Relaxed structures from a DFT study of CH2CHC adsorbed on Rh(100)

They can include metastable forms and reference structures, such as a clean host or a free molecule. Learned potentials proposed many of the starting structures, and made any amorphous part.

A slab (C3H3Rh80), relaxed in rev-vdW-DF2 with the first 48 atoms held:
86
Lattice="10.7803 0 0 0 10.7803 0 0 0 25" pbc="T T F"
Rh 0 0 6
Rh 2.695 0 6
Rh 5.39 0 6
Rh 8.085 0 6
Rh 0 2.695 6
Rh 2.695 2.695 6
Rh 5.39 2.695 6
Rh 8.085 2.695 6
Rh 0 5.39 6
Rh 2.695 5.39 6
Rh 5.39 5.39 6
Rh 8.085 5.39 6
Rh 0 8.085 6
Rh 2.695 8.085 6
Rh 5.39 8.085 6
Rh 8.085 8.085 6
Rh 1.347 1.347 7.906
Rh 4.043 1.347 7.906
Rh 6.738 1.347 7.906
Rh 9.433 1.347 7.906
Rh 1.347 4.043 7.906
Rh 4.043 4.043 7.906
Rh 6.738 4.043 7.906
Rh 9.433 4.043 7.906
Rh 1.347 6.738 7.906
Rh 4.043 6.738 7.906
Rh 6.738 6.738 7.906
Rh 9.433 6.738 7.906
Rh 1.347 9.433 7.906
Rh 4.043 9.433 7.906
Rh 6.738 9.433 7.906
Rh 9.433 9.433 7.906
Rh 0 0 9.811
Rh 2.695 0 9.811
Rh 5.39 0 9.811
Rh 8.085 0 9.811
Rh 0 2.695 9.811
Rh 2.695 2.695 9.811
Rh 5.39 2.695 9.811
Rh 8.085 2.695 9.811
Rh 0 5.39 9.811
Rh 2.695 5.39 9.811
Rh 5.39 5.39 9.811
Rh 8.085 5.39 9.811
Rh 0 8.085 9.811
Rh 2.695 8.085 9.811
Rh 5.39 8.085 9.811
Rh 8.085 8.085 9.811
Rh 1.341 1.348 11.733
Rh 4.04 1.349 11.721
Rh 6.74 1.347 11.73
Rh 9.431 1.348 11.729
Rh 1.343 4.043 11.739
Rh 4.03 4.043 11.731
Rh 6.724 4.05 11.712
Rh 9.433 4.042 11.728
Rh 1.352 6.735 11.733
Rh 6.743 6.744 11.736
Rh 9.441 6.745 11.714
Rh 1.348 9.433 11.726
Rh 4.044 9.425 11.731
Rh 6.739 9.433 11.739
Rh 9.432 9.438 11.73
Rh 4.059 6.719 11.755
Rh 5.384 0.003 13.545
Rh 2.688 2.686 13.548
Rh 10.769 5.398 13.549
Rh 8.099 8.08 13.548
Rh 2.697 0.001 13.553
Rh 8.09 0.004 13.555
Rh 10.778 -0.001 13.554
Rh 5.378 2.675 13.579
Rh 8.06 2.699 13.647
Rh 10.771 2.692 13.554
Rh 2.674 5.385 13.555
Rh 8.087 5.378 13.609
Rh 2.69 8.088 13.555
Rh 5.392 8.107 13.552
Rh 10.778 8.085 13.551
Rh 5.326 5.433 13.759
C 6.885 4.058 14.571
C 5.951 4.393 15.604
C 5.676 5.769 15.876
H 6.505 6.481 15.913
H 5.343 3.611 16.081
H 4.813 6.009 16.502

A slab (C3H3Rh80), relaxed in rev-vdW-DF2 with the first 48 atoms held:
86
Lattice="10.7803 0 0 0 10.7803 0 0 0 25" pbc="T T F"
Rh 0 0 6
Rh 2.695 0 6
Rh 5.39 0 6
Rh 8.085 0 6
Rh 0 2.695 6
Rh 2.695 2.695 6
Rh 5.39 2.695 6
Rh 8.085 2.695 6
Rh 0 5.39 6
Rh 2.695 5.39 6
Rh 5.39 5.39 6
Rh 8.085 5.39 6
Rh 0 8.085 6
Rh 2.695 8.085 6
Rh 5.39 8.085 6
Rh 8.085 8.085 6
Rh 1.347 1.347 7.906
Rh 4.043 1.347 7.906
Rh 6.738 1.347 7.906
Rh 9.433 1.347 7.906
Rh 1.347 4.043 7.906
Rh 4.043 4.043 7.906
Rh 6.738 4.043 7.906
Rh 9.433 4.043 7.906
Rh 1.347 6.738 7.906
Rh 4.043 6.738 7.906
Rh 6.738 6.738 7.906
Rh 9.433 6.738 7.906
Rh 1.347 9.433 7.906
Rh 4.043 9.433 7.906
Rh 6.738 9.433 7.906
Rh 9.433 9.433 7.906
Rh 0 0 9.811
Rh 2.695 0 9.811
Rh 5.39 0 9.811
Rh 8.085 0 9.811
Rh 0 2.695 9.811
Rh 2.695 2.695 9.811
Rh 5.39 2.695 9.811
Rh 8.085 2.695 9.811
Rh 0 5.39 9.811
Rh 2.695 5.39 9.811
Rh 5.39 5.39 9.811
Rh 8.085 5.39 9.811
Rh 0 8.085 9.811
Rh 2.695 8.085 9.811
Rh 5.39 8.085 9.811
Rh 8.085 8.085 9.811
Rh 6.736 1.35 11.721
Rh 9.44 1.346 11.731
Rh 4.042 1.36 11.731
Rh 1.35 4.038 11.733
Rh 4.042 4.048 11.739
Rh 6.737 4.049 11.732
Rh 9.433 4.042 11.726
Rh 1.34 6.729 11.714
Rh 4.043 6.738 11.728
Rh 6.737 6.739 11.729
Rh 9.428 6.738 11.731
Rh 1.341 9.428 11.736
Rh 4.035 9.447 11.712
Rh 6.738 9.43 11.73
Rh 9.433 9.431 11.739
Rh 1.366 1.331 11.755
Rh 8.082 0.006 13.545
Rh 5.4 2.702 13.548
Rh 2.687 5.402 13.549
Rh 0.006 8.072 13.548
Rh 5.41 0.013 13.579
Rh 2.7 2.716 13.555
Rh 8.084 2.693 13.553
Rh 10.777 2.7 13.555
Rh 0 5.392 13.551
Rh 5.393 5.4 13.554
Rh 8.086 5.392 13.554
Rh 2.707 8.083 13.609
Rh 5.386 8.111 13.647
Rh 8.081 8.081 13.555
Rh 10.758 10.779 13.552
Rh 2.651 0.064 13.758
C 4.027 9.285 14.571
C 3.692 10.22 15.603
H 1.603 9.67 15.914
C 2.316 10.497 15.876
H 4.475 0.047 16.08
H 2.077 0.581 16.5

A slab (C3H3Rh80), relaxed in rev-vdW-DF2 with the first 48 atoms held:
86
Lattice="10.7803 0 0 0 10.7803 0 0 0 25" pbc="T T F"
Rh 0 0 6
Rh 2.695 0 6
Rh 5.39 0 6
Rh 8.085 0 6
Rh 0 2.695 6
Rh 2.695 2.695 6
Rh 5.39 2.695 6
Rh 8.085 2.695 6
Rh 0 5.39 6
Rh 2.695 5.39 6
Rh 5.39 5.39 6
Rh 8.085 5.39 6
Rh 0 8.085 6
Rh 2.695 8.085 6
Rh 5.39 8.085 6
Rh 8.085 8.085 6
Rh 1.347 1.347 7.906
Rh 4.043 1.347 7.906
Rh 6.738 1.347 7.906
Rh 9.433 1.347 7.906
Rh 1.347 4.043 7.906
Rh 4.043 4.043 7.906
Rh 6.738 4.043 7.906
Rh 9.433 4.043 7.906
Rh 1.347 6.738 7.906
Rh 4.043 6.738 7.906
Rh 6.738 6.738 7.906
Rh 9.433 6.738 7.906
Rh 1.347 9.433 7.906
Rh 4.043 9.433 7.906
Rh 6.738 9.433 7.906
Rh 9.433 9.433 7.906
Rh 0 0 9.811
Rh 2.695 0 9.811
Rh 5.39 0 9.811
Rh 8.085 0 9.811
Rh 0 2.695 9.811
Rh 2.695 2.695 9.811
Rh 5.39 2.695 9.811
Rh 8.085 2.695 9.811
Rh 0 5.39 9.811
Rh 2.695 5.39 9.811
Rh 5.39 5.39 9.811
Rh 8.085 5.39 9.811
Rh 0 8.085 9.811
Rh 2.695 8.085 9.811
Rh 5.39 8.085 9.811
Rh 8.085 8.085 9.811
Rh 4.043 1.346 11.737
Rh 9.433 1.35 11.732
Rh 1.351 1.352 11.724
Rh 6.734 1.352 11.724
Rh 1.345 4.043 11.737
Rh 4.043 4.043 11.729
Rh 6.74 4.043 11.737
Rh 9.433 4.041 11.745
Rh 1.351 6.735 11.724
Rh 4.043 6.739 11.737
Rh 6.734 6.735 11.724
Rh 9.433 6.734 11.732
Rh 1.353 9.433 11.73
Rh 4.043 9.433 11.745
Rh 6.733 9.433 11.73
Rh 9.433 9.43 11.697
Rh 2.685 0.004 13.553
Rh 5.401 0.004 13.553
Rh 0.004 2.685 13.553
Rh 2.692 2.693 13.554
Rh 5.393 2.693 13.554
Rh 8.082 2.685 13.553
Rh 0.004 5.399 13.552
Rh 2.692 5.393 13.555
Rh 5.393 5.393 13.555
Rh 8.081 5.399 13.552
Rh 2.687 8.082 13.552
Rh 5.398 8.082 13.552
Rh 8.101 8.103 13.611
Rh 10.765 8.103 13.611
Rh 8.105 10.76 13.614
Rh 10.761 10.76 13.613
C 9.433 9.435 14.583
C 9.435 9.438 16.046
H 9.432 7.332 16.374
H 9.438 10.424 16.528
C 9.434 8.331 16.818
H 9.437 8.406 17.905

A slab (C3H3Rh80), relaxed in rev-vdW-DF2 with the first 48 atoms held:
86
Lattice="10.7803 0 0 0 10.7803 0 0 0 25" pbc="T T F"
Rh 0 0 6
Rh 2.695 0 6
Rh 5.39 0 6
Rh 8.085 0 6
Rh 0 2.695 6
Rh 2.695 2.695 6
Rh 5.39 2.695 6
Rh 8.085 2.695 6
Rh 0 5.39 6
Rh 2.695 5.39 6
Rh 5.39 5.39 6
Rh 8.085 5.39 6
Rh 0 8.085 6
Rh 2.695 8.085 6
Rh 5.39 8.085 6
Rh 8.085 8.085 6
Rh 1.347 1.347 7.906
Rh 4.043 1.347 7.906
Rh 6.738 1.347 7.906
Rh 9.433 1.347 7.906
Rh 1.347 4.043 7.906
Rh 4.043 4.043 7.906
Rh 6.738 4.043 7.906
Rh 9.433 4.043 7.906
Rh 1.347 6.738 7.906
Rh 4.043 6.738 7.906
Rh 6.738 6.738 7.906
Rh 9.433 6.738 7.906
Rh 1.347 9.433 7.906
Rh 4.043 9.433 7.906
Rh 6.738 9.433 7.906
Rh 9.433 9.433 7.906
Rh 0 0 9.811
Rh 2.695 0 9.811
Rh 5.39 0 9.811
Rh 8.085 0 9.811
Rh 0 2.695 9.811
Rh 2.695 2.695 9.811
Rh 5.39 2.695 9.811
Rh 8.085 2.695 9.811
Rh 0 5.39 9.811
Rh 2.695 5.39 9.811
Rh 5.39 5.39 9.811
Rh 8.085 5.39 9.811
Rh 0 8.085 9.811
Rh 2.695 8.085 9.811
Rh 5.39 8.085 9.811
Rh 8.085 8.085 9.811
Rh 1.348 1.345 11.73
Rh 6.744 1.342 11.736
Rh 9.433 1.346 11.739
Rh 4.05 1.361 11.712
Rh 1.349 4.045 11.721
Rh 9.425 4.041 11.732
Rh 4.043 4.054 11.731
Rh 1.348 6.744 11.733
Rh 4.043 6.742 11.739
Rh 6.735 6.733 11.733
Rh 9.433 6.737 11.726
Rh 1.349 9.434 11.729
Rh 4.042 9.433 11.728
Rh 6.746 9.424 11.714
Rh 9.438 9.433 11.731
Rh 6.719 4.026 11.755
Rh 0.004 2.701 13.545
Rh 2.686 5.396 13.548
Rh 5.398 8.096 13.549
Rh 8.08 10.766 13.548
Rh 2.7 0.025 13.647
Rh 2.675 2.707 13.578
Rh 8.107 2.693 13.552
Rh 0.001 5.388 13.553
Rh 5.385 5.411 13.555
Rh 8.088 5.395 13.556
Rh 0 8.087 13.554
Rh 2.692 8.095 13.554
Rh 8.085 8.087 13.551
Rh 0.004 10.776 13.555
Rh 5.379 10.778 13.608
Rh 5.433 2.759 13.759
C 4.061 1.195 14.574
C 4.396 2.131 15.605
H 6.488 1.586 15.911
C 5.772 2.411 15.876
H 3.614 2.739 16.082
H 6.01 3.275 16.5
